First-principles data

r²SCAN predicts that sodium monouranate (space group Pbam) (temperature: 300) has a r2SCAN Boltzmann-transport lattice thermal conductivity κ_l along the best-conducting direction at 300 K of 7.82 W/mK, a minimum over directions of the r2SCAN lattice thermal conductivity (LTC) at 300 K of 2.22 W/mK, a lattice thermal conductivity anisotropy κ_max/κ_min at 300 K (r2SCAN) of 3.5, an isotopically pure average lattice thermal conductivity at 300 K (r2SCAN, BTE) of 4.10 W/mK, a mean fractional phonon linewidth ⟨Γ/ω⟩ at T = 300 K from r²SCAN of 3.6 % and a wave-like tunneling fraction of the lattice thermal conductivity at 300 K from the Boltzmann transport equation with r2SCAN of 7 %.

r²SCAN predicts that SnMgHo (space group I4/mmm) has a volume of 25.1 Å³/atom.

r²SCAN predicts that calcium chloride iodide (space group P3m1) has a mass per unit volume of 3.17 g cm⁻³, a decomposition energy ΔE_d (compound minus competing phases) of 31 meV atom⁻¹ and a cohesive energy of 3.82 eV/atom.

r2SCAN+rVV10 predicts that CsPt2Al2 (space group I4/mmm) has a mass per unit volume of 7.63 g cm⁻³, a cohesive energy of 4.65 eV/atom and an electronic density of states at the Fermi level N(E_F) of 0.484 per eV per atom.

r²SCAN gives TiCuS2 (space group R3m) (remark: the magnetic order is undecided) a largest atomic magnetic moment of 0.16 μB, a J_s of 0.04 T, an abs((N_↑ − N_↓)/(N_↑ + N_↓)) at E_F of 20 % and an energy of the lowest non-ferromagnetic order relative to the ferromagnetic state of 1 meV per magnetic atom.

HSE06 predicts that GaBiTl2Te4 (space group I-42m) has a calculated direct band gap of 1.15 eV.

r²SCAN predicts that RbTi2O2F5 (space group Pmm2) has a calculated Kane energy at the minimum direct band gap of 0.00 eV.

r²SCAN gives BaTl4 (space group I4/mmm) a heat of formation of -0.29 eV/atom.

r²SCAN gives Nb3Hf2H (space group I-4m2) a total magnetic moment per atom of 0.00 μB per atom.

r²SCAN predicts that YAuIn (space group P-62m) has an intrinsic resistivity at 300 K of 37.3 uOhm cm.

PBEsol with the coupling to phonons gives Ga2Ir3La (space group P6/mmm) an electronic specific heat coefficient γ of 26.12 mJ/(mol K²).

phonons alone in r2SCAN, at 300 K gives BeThLaSi3 (space group Imm2) an electron λ_mfp (300 K, r2SCAN) of 11.8 nm.

the Bethe-Salpeter equation (on r2SCAN's bands) predicts that double perovskite InNaCs2Br6 has a total oscillator strength per unit volume of the lowest-energy bright exciton of 1.31 per nm³, an energy of the lowest singlet exciton relative to the lowest triplet of 135.6 meV, a lowest bright exciton oscillator strength for optimally polarised light of 1.3 per nm³, a Bethe-Salpeter binding energy E_b of the first singlet exciton of 0.659 eV and an offset of the lowest optically bright exciton above S_1 of 400 meV.

PBEsol predicts that CaMg4B (space group P-3m1) has a heat of formation of -0.03 eV/atom.

PBEsol, at 300 K with vibrations predicts that Bi4Th3 (space group I-43d) has a finite-temperature volume V at 300 K (DFT-PBEsol, vibrations included) of 31.21 Å³/atom.

r2SCAN+rVV10 gives HfCsIO6 (space group P312) a heat of formation of -1.81 eV/atom.

HSE06 predicts that CaTlF3 (space group R-3) has a calculated direct band gap of 5.73 eV, a mass per unit volume of 4.75 g cm⁻³ and a decomposition energy ΔE_d (compound minus competing phases) of 47 meV atom⁻¹.

time-dependent LDA predicts that BaBe2S3 (space group Cmcm) has a TDDFT principal electron energy-loss peak position of 22.7 eV.

r2SCAN, of the electrons alone, at long wavelengths predicts that bismuth(III) selenide (space group C2/m) has a birefringence δ of 0.235 and an index of refraction of 4.164.

r2SCAN+rVV10 predicts that ScBa2HO3 (space group P4/nmm) has a calculated band-gap energy of 3.91 eV.

a learned potential, harmonic, on a structure that the potential relaxed and DFT didn't gives monocalcium aluminate (space group P21/c) a MLIP-predicted lowest ω_opt(Γ) (< 0 if imaginary) of 52 cm^-1, a highest Γ-point phonon frequency without LO-TO splitting (machine-learning potential) of 940 cm^-1, a MLIP-predicted frequency of the softest cell-doubling mode (negative for an unstable mode) of 2 cm^-1, a wavenumber of the largest imaginary mode from a machine-learned force field (written as negative, 0 if absent) of 0 cm^-1, a highest phonon wavenumber calculated with a machine-learning force field of 981 cm^-1 and an average phonon frequency from a machine-learning interatomic potential of 444 cm^-1.

r2SCAN, static, by perturbation theory predicts that Ba2NO6H3 (space group P-62m) has a largest static nonlinear optical coefficient d for parallel polarisations of 0.16 pm/V and a static powder d_eff of 0.11 pm/V.

In the lab, CdGeO3 (diopside type, C2/c) shows a density of 5.7 g/cm³ (direct density measurement). r²SCAN predicts that cadmium metagermanate perovskite has a mass per unit volume of 7.54 g cm⁻³, a decomposition energy ΔE_d (compound minus competing phases) of 82 meV atom⁻¹ and a cohesive energy of 4.26 eV/atom.

r²SCAN predicts that Sc3BiY2O9 (space group P63cm) has a B_0 of 153 GPa.

HSE06 with spin-orbit coupling predicts that Pt2TlS3 (space group P-3m1) has a HSE06 direct–fundamental gap difference including SOC of 0.16 eV and a HSE06 energy gap without minus with spin-orbit interaction of 0.08 eV.

Measurements on Sb2OS2 (kermesite, P-1) find a density of 4.6 g/cm³ (specific gravity of natural mineral). r2SCAN+D4 predicts that antimony oxysulfide (space group P21/m) has a mass per unit volume of 5.05 g cm⁻³.

r2SCAN+rVV10 gives TaSnCsS5 (space group P1) a volume of 27.6 Å³/atom.

r²SCAN gives Na3NbO4 (space group P1) a decomposition energy ΔE_d (compound minus competing phases) of 83 meV atom⁻¹.

PBEsol with the coupling to phonons gives LiTa2S4 (space group P-3m1) an electronic specific heat coefficient γ of 8.53 mJ/(mol K²).

r²SCAN predicts that Sn2InSr (space group P4/mmm) has a hyperbolic window width ΔE of 0.00 eV, a metric chroma (C*) of 2, a CIE 1976 lightness (L*) of 90, an a* value of 1, a yellowness (b*) of -1 and a minimum plasma energy over polarizations of 6.85 eV.

r2SCAN+rVV10 predicts that GdCsS2 (space group R-3m) has a total magnetic moment per atom of 0.00 μB per atom.

Experimentally, ICl (α, P21/c) has a formation enthalpy of -8.44 kcal/mol (298 K). rev-vdW-DF2 predicts that iodine chloride (space group Cmcm) has a heat of formation of -0.23 eV/atom.